Task: estimate the DFT-r2SCAN result for InAg7F12 (R-3).
Answer: plasma frequency ωp 0.88 eV, root-mean-square Fermi velocity 1.00 ×10⁵ m/s, figure of merit ρ0λ 68.3 ×10⁻¹⁶ Ω m², plasma frequency along the direction where it is lowest 0.65 eV, maximum plasma frequency 0.97 eV and product of bulk resistivity and mean free path (ρ0λ) along the optimal axis 57.4 ×10⁻¹⁶ Ω m²

Q: What does DFT-r2SCAN give for Ti4CaS8 (R-3m)?
A: The plasma frequency ωp is 2.57 eV, the root-mean-square Fermi velocity is 3.60 ×10⁵ m/s, the figure of merit ρ0λ is 27.5 ×10⁻¹⁶ Ω m², the plasma frequency along the direction where it is lowest is 0.79 eV, the maximum plasma frequency is 3.10 eV and the product of bulk resistivity and mean free path (ρ0λ) along the optimal axis is 19.0 ×10⁻¹⁶ Ω m².

Task: estimate the DFT-r2SCAN result for Ti3PdZn2 (P4mm).
Answer: plasma frequency ωp 2.59 eV, root-mean-square Fermi velocity 2.74 ×10⁵ m/s, figure of merit ρ0λ 21.3 ×10⁻¹⁶ Ω m², plasma frequency along the direction where it is lowest 0.96 eV, maximum plasma frequency 3.10 eV and product of bulk resistivity and mean free path (ρ0λ) along the optimal axis 15.1 ×10⁻¹⁶ Ω m²

Task: estimate the DFT-r2SCAN result for AuRh2Mg3 (P4/mmm).
Answer: plasma frequency ωp 5.23 eV, root-mean-square Fermi velocity 7.24 ×10⁵ m/s, figure of merit ρ0λ 13.6 ×10⁻¹⁶ Ω m², plasma frequency along the direction where it is lowest 5.08 eV, maximum plasma frequency 5.53 eV and product of bulk resistivity and mean free path (ρ0λ) along the optimal axis 13.6 ×10⁻¹⁶ Ω m²

Q: What does r²SCAN+rVV10 give for Eu2RbCl6 (P-31m)?
A: The plasma frequency ωp is 0.22 eV, the root-mean-square Fermi velocity is 0.22 ×10⁵ m/s, the figure of merit ρ0λ is 235 ×10⁻¹⁶ Ω m², the plasma frequency along the direction where it is lowest is 0.08 eV, the maximum plasma frequency is 0.26 eV and the product of bulk resistivity and mean free path (ρ0λ) along the optimal axis is 165 ×10⁻¹⁶ Ω m².

Task: estimate the DFT-r2SCAN result for PtNi3 (C2/m).
Answer: plasma frequency ωp 6.09 eV, root-mean-square Fermi velocity 4.83 ×10⁵ m/s, figure of merit ρ0λ 7.53 ×10⁻¹⁶ Ω m², plasma frequency along the direction where it is lowest 5.10 eV, maximum plasma frequency 6.87 eV and product of bulk resistivity and mean free path (ρ0λ) along the optimal axis 6.17 ×10⁻¹⁶ Ω m²

Task: estimate the DFT-r2SCAN result for Ba2Sn3Sb (Fmmm).
Answer: plasma frequency ωp 3.49 eV, root-mean-square Fermi velocity 6.39 ×10⁵ m/s, figure of merit ρ0λ 26.7 ×10⁻¹⁶ Ω m², plasma frequency along the direction where it is lowest 2.99 eV, maximum plasma frequency 3.81 eV and product of bulk resistivity and mean free path (ρ0λ) along the optimal axis 23.1 ×10⁻¹⁶ Ω m²

Task: estimate the DFT-r2SCAN result for Ga2Zr2Mg (P4/mbm).
Answer: plasma frequency ωp 1.95 eV, root-mean-square Fermi velocity 2.92 ×10⁵ m/s, figure of merit ρ0λ 40.5 ×10⁻¹⁶ Ω m², plasma frequency along the direction where it is lowest 1.93 eV, maximum plasma frequency 1.97 eV and product of bulk resistivity and mean free path (ρ0λ) along the optimal axis 39.6 ×10⁻¹⁶ Ω m²

Task: estimate the DFT-r2SCAN result for SrYPd2P2 (P-3m1).
Answer: plasma frequency ωp 3.91 eV, root-mean-square Fermi velocity 7.65 ×10⁵ m/s, figure of merit ρ0λ 25.1 ×10⁻¹⁶ Ω m², plasma frequency along the direction where it is lowest 0.51 eV, maximum plasma frequency 4.77 eV and product of bulk resistivity and mean free path (ρ0λ) along the optimal axis 16.8 ×10⁻¹⁶ Ω m²

Task: estimate the DFT-r2SCAN result for Pb2TlPd3Ca3 (Amm2).
Answer: plasma frequency ωp 3.65 eV, root-mean-square Fermi velocity 5.41 ×10⁵ m/s, figure of merit ρ0λ 21.9 ×10⁻¹⁶ Ω m², plasma frequency along the direction where it is lowest 3.42 eV, maximum plasma frequency 4.03 eV and product of bulk resistivity and mean free path (ρ0λ) along the optimal axis 19.2 ×10⁻¹⁶ Ω m²

Q: What does DFT-r2SCAN give for SrCa5Mg2 (Immm)?
A: The plasma frequency ωp is 3.06 eV, the root-mean-square Fermi velocity is 3.59 ×10⁵ m/s, the figure of merit ρ0λ is 21.1 ×10⁻¹⁶ Ω m², the plasma frequency along the direction where it is lowest is 2.99 eV, the maximum plasma frequency is 3.15 eV and the product of bulk resistivity and mean free path (ρ0λ) along the optimal axis is 20.0 ×10⁻¹⁶ Ω m².

Task: estimate the DFT-r2SCAN result for AuCoZr3 (C2/m).
Answer: plasma frequency ωp 2.34 eV, root-mean-square Fermi velocity 2.04 ×10⁵ m/s, figure of merit ρ0λ 19.6 ×10⁻¹⁶ Ω m², plasma frequency along the direction where it is lowest 2.01 eV, maximum plasma frequency 2.78 eV and product of bulk resistivity and mean free path (ρ0λ) along the optimal axis 14.6 ×10⁻¹⁶ Ω m²

Q: What does DFT-r2SCAN give for AlFeU (Amm2)?
A: The plasma frequency ωp is 2.54 eV, the root-mean-square Fermi velocity is 1.95 ×10⁵ m/s, the figure of merit ρ0λ is 19.5 ×10⁻¹⁶ Ω m², the plasma frequency along the direction where it is lowest is 2.03 eV, the maximum plasma frequency is 3.18 eV and the product of bulk resistivity and mean free path (ρ0λ) along the optimal axis is 14.0 ×10⁻¹⁶ Ω m².

Task: estimate the r²SCAN+rVV10 result for La3SiSb (Cmmm).
Answer: plasma frequency ωp 1.72 eV, root-mean-square Fermi velocity 2.77 ×10⁵ m/s, figure of merit ρ0λ 51.2 ×10⁻¹⁶ Ω m², plasma frequency along the direction where it is lowest 1.05 eV, maximum plasma frequency 2.39 eV and product of bulk resistivity and mean free path (ρ0λ) along the optimal axis 27.4 ×10⁻¹⁶ Ω m²

Q: What does DFT-r2SCAN give for InAu4CuMg2 (R-3m)?
A: The plasma frequency ωp is 7.62 eV, the root-mean-square Fermi velocity is 12.5 ×10⁵ m/s, the figure of merit ρ0λ is 10.9 ×10⁻¹⁶ Ω m², the plasma frequency along the direction where it is lowest is 7.39 eV, the maximum plasma frequency is 7.73 eV and the product of bulk resistivity and mean free path (ρ0λ) along the optimal axis is 10.5 ×10⁻¹⁶ Ω m².

Q: What does DFT-r2SCAN give for Ag2CuPd3 (Cmmm)?
A: The plasma frequency ωp is 6.34 eV, the root-mean-square Fermi velocity is 7.65 ×10⁵ m/s, the figure of merit ρ0λ is 10.2 ×10⁻¹⁶ Ω m², the plasma frequency along the direction where it is lowest is 5.97 eV, the maximum plasma frequency is 6.55 eV and the product of bulk resistivity and mean free path (ρ0λ) along the optimal axis is 9.16 ×10⁻¹⁶ Ω m².

Q: What does DFT-r2SCAN give for ZnPd5 (C2/m)?
A: The plasma frequency ωp is 5.09 eV, the root-mean-square Fermi velocity is 3.40 ×10⁵ m/s, the figure of merit ρ0λ is 8.08 ×10⁻¹⁶ Ω m², the plasma frequency along the direction where it is lowest is 4.06 eV, the maximum plasma frequency is 5.81 eV and the product of bulk resistivity and mean free path (ρ0λ) along the optimal axis is 6.24 ×10⁻¹⁶ Ω m².

Q: What does DFT-r2SCAN give for Ca2Co2Ge2C (C2/m)?
A: The plasma frequency ωp is 2.70 eV, the root-mean-square Fermi velocity is 3.32 ×10⁵ m/s, the figure of merit ρ0λ is 24.3 ×10⁻¹⁶ Ω m², the plasma frequency along the direction where it is lowest is 1.63 eV, the maximum plasma frequency is 3.74 eV and the product of bulk resistivity and mean free path (ρ0λ) along the optimal axis is 12.6 ×10⁻¹⁶ Ω m².

Task: estimate the DFT-r2SCAN result for CoFe5 (P-3m1).
Answer: plasma frequency ωp 5.97 eV, root-mean-square Fermi velocity 4.79 ×10⁵ m/s, figure of merit ρ0λ 9.21 ×10⁻¹⁶ Ω m², plasma frequency along the direction where it is lowest 5.97 eV, maximum plasma frequency 5.97 eV and product of bulk resistivity and mean free path (ρ0λ) along the optimal axis 9.13 ×10⁻¹⁶ Ω m²

Task: estimate the DFT-r2SCAN result for AgCu3 (P2_1/m).
Answer: plasma frequency ωp 8.02 eV, root-mean-square Fermi velocity 10.5 ×10⁵ m/s, figure of merit ρ0λ 8.25 ×10⁻¹⁶ Ω m², plasma frequency along the direction where it is lowest 7.94 eV, maximum plasma frequency 8.10 eV and product of bulk resistivity and mean free path (ρ0λ) along the optimal axis 7.92 ×10⁻¹⁶ Ω m²

Q: What does DFT-r2SCAN give for ScAgAl (P63/mmc)?
A: The plasma frequency ωp is 4.95 eV, the root-mean-square Fermi velocity is 5.43 ×10⁵ m/s, the figure of merit ρ0λ is 11.6 ×10⁻¹⁶ Ω m², the plasma frequency along the direction where it is lowest is 4.08 eV, the maximum plasma frequency is 6.36 eV and the product of bulk resistivity and mean free path (ρ0λ) along the optimal axis is 7.71 ×10⁻¹⁶ Ω m².

Q: What does DFT-r2SCAN give for InPt6Ti (P4/mmm)?
A: The plasma frequency ωp is 3.38 eV, the root-mean-square Fermi velocity is 3.60 ×10⁵ m/s, the figure of merit ρ0λ is 17.3 ×10⁻¹⁶ Ω m², the plasma frequency along the direction where it is lowest is 3.32 eV, the maximum plasma frequency is 3.40 eV and the product of bulk resistivity and mean free path (ρ0λ) along the optimal axis is 17.0 ×10⁻¹⁶ Ω m².

Q: What does DFT-r2SCAN give for Cu2InS3 (Cc)?
A: The plasma frequency ωp is 2.64 eV, the root-mean-square Fermi velocity is 3.29 ×10⁵ m/s, the figure of merit ρ0λ is 25.0 ×10⁻¹⁶ Ω m², the plasma frequency along the direction where it is lowest is 2.28 eV, the maximum plasma frequency is 3.07 eV and the product of bulk resistivity and mean free path (ρ0λ) along the optimal axis is 18.8 ×10⁻¹⁶ Ω m².

Q: What does DFT-r2SCAN give for Ga4Au3RhSr2 (P-4m2)?
A: The plasma frequency ωp is 4.51 eV, the root-mean-square Fermi velocity is 5.68 ×10⁵ m/s, the figure of merit ρ0λ is 14.6 ×10⁻¹⁶ Ω m², the plasma frequency along the direction where it is lowest is 2.54 eV, the maximum plasma frequency is 5.23 eV and the product of bulk resistivity and mean free path (ρ0λ) along the optimal axis is 10.9 ×10⁻¹⁶ Ω m².

Q: What does DFT-r2SCAN give for Sc2TeSe (R-3m)?
A: The plasma frequency ωp is 2.98 eV, the root-mean-square Fermi velocity is 3.66 ×10⁵ m/s, the figure of merit ρ0λ is 23.1 ×10⁻¹⁶ Ω m², the plasma frequency along the direction where it is lowest is 1.76 eV, the maximum plasma frequency is 3.42 eV and the product of bulk resistivity and mean free path (ρ0λ) along the optimal axis is 17.9 ×10⁻¹⁶ Ω m².

Task: estimate the DFT-r2SCAN result for SnAuPdRh (F-43m).
Answer: plasma frequency ωp 6.09 eV, root-mean-square Fermi velocity 6.53 ×10⁵ m/s and figure of merit ρ0λ 9.37 ×10⁻¹⁶ Ω m²

Q: What does r²SCAN+rVV10 give for Bi2Y4TeSe (P2/m)?
A: The plasma frequency ωp is 3.76 eV, the root-mean-square Fermi velocity is 6.22 ×10⁵ m/s, the figure of merit ρ0λ is 22.8 ×10⁻¹⁶ Ω m², the plasma frequency along the direction where it is lowest is 3.69 eV, the maximum plasma frequency is 3.85 eV and the product of bulk resistivity and mean free path (ρ0λ) along the optimal axis is 21.8 ×10⁻¹⁶ Ω m².

Q: What does DFT-r2SCAN give for Pd4ScBa2Sb3 (P-4m2)?
A: The plasma frequency ωp is 3.08 eV, the root-mean-square Fermi velocity is 4.37 ×10⁵ m/s, the figure of merit ρ0λ is 23.9 ×10⁻¹⁶ Ω m², the plasma frequency along the direction where it is lowest is 2.27 eV, the maximum plasma frequency is 3.41 eV and the product of bulk resistivity and mean free path (ρ0λ) along the optimal axis is 19.2 ×10⁻¹⁶ Ω m².

Q: What does DFT-r2SCAN give for MnCuGa (P-62m)?
A: The plasma frequency ωp is 2.87 eV, the root-mean-square Fermi velocity is 3.43 ×10⁵ m/s, the figure of merit ρ0λ is 22.2 ×10⁻¹⁶ Ω m², the plasma frequency along the direction where it is lowest is 2.59 eV, the maximum plasma frequency is 3.37 eV and the product of bulk resistivity and mean free path (ρ0λ) along the optimal axis is 15.9 ×10⁻¹⁶ Ω m².

Task: estimate the DFT-r2SCAN result for Al5Rh6Ti (Cmmm).
Answer: plasma frequency ωp 3.52 eV, root-mean-square Fermi velocity 4.09 ×10⁵ m/s, figure of merit ρ0λ 17.9 ×10⁻¹⁶ Ω m², plasma frequency along the direction where it is lowest 3.30 eV, maximum plasma frequency 3.63 eV and product of bulk resistivity and mean free path (ρ0λ) along the optimal axis 16.2 ×10⁻¹⁶ Ω m²

Task: estimate the DFT-r2SCAN result for Pd5Sn3 (Cmmm).
Answer: plasma frequency ωp 5.53 eV, root-mean-square Fermi velocity 7.70 ×10⁵ m/s, figure of merit ρ0λ 12.9 ×10⁻¹⁶ Ω m², plasma frequency along the direction where it is lowest 4.83 eV, maximum plasma frequency 6.41 eV and product of bulk resistivity and mean free path (ρ0λ) along the optimal axis 9.72 ×10⁻¹⁶ Ω m²

Task: estimate the DFT-r2SCAN result for GaPdBaGe2 (I-4m2).
Answer: plasma frequency ωp 3.70 eV, root-mean-square Fermi velocity 6.14 ×10⁵ m/s, figure of merit ρ0λ 22.9 ×10⁻¹⁶ Ω m², plasma frequency along the direction where it is lowest 2.85 eV, maximum plasma frequency 4.06 eV and product of bulk resistivity and mean free path (ρ0λ) along the optimal axis 19.9 ×10⁻¹⁶ Ω m²